HSE06 on r²SCAN geometries run on Rh_i in amorphous Ta3N5, mean over cells' lowest sites (remark: not checked against measurements; a learned potential made the glass) finished: transition level above valence band (+3/+1) = 1.40 eV